DFT results

Calculations on interstitial H near the interface of amorphous HfO2 on amorphous InGa3Zn2O8 (4.9 Å into the amorphous InGa3Zn2O8 from interface 1, bonded to 1 O at charge +1, bonded to 1 Ga + 1 Zn at charge -1) with HISS (remark: one site in one model; shallow levels aren't counted; its depth differs with its charge) yield a lowest-formation-energy charge state across the whole amorphous InGa3Zn2O8 band gap of 1 e.